Computed values

1. polar o-phase (Pca21) ZrO₂ (010) film with 2 layers of metal ions and vacuum on both sides, polar along c, each face carrying 2 H₂O per 27 Å² surface cell: r²SCAN on r²SCAN+rVV10 geometries (remark: not checked against measurements; sensitive to the arrangement of H) magnitude of the vacuum-level step across the film 0.00 eV
2. polar o-phase (Pca21) HfO₂ (010) film with 6 layers of metal ions and vacuum on both sides, polar along c, each face carrying 1 HF per 26 Å² surface cell: r²SCAN on r²SCAN+rVV10 geometries (remark: not checked against measurements; sensitive to the arrangement of H) magnitude of the vacuum-level step across the film 0.00 eV
3. unsupported (110) nanosheet comprising 6 cationic layers of t-Hf₀.₅Zr₀.₅O₂ (P42/nmc), alternating Hf/Zr planes, NH replacing O at a coverage of 2 per 26 Å² per side, indexed to a 3.6 × 3.6 × 5.2 Å cell: LDA on r²SCAN+rVV10 geometries (remark: not checked against measurements; it may have no barrier to the lower form; sensitive to the arrangement of H; only metastable) magnitude of the vacuum-level step across the film 0.01 eV